DFT results

Crystal & Case & Functional & Sr–O distance [angstrom] \\
\hline
gaseous Sr(OH) & name: hydroxostrontium & ωB97X-D3(BJ) & 2.118 \\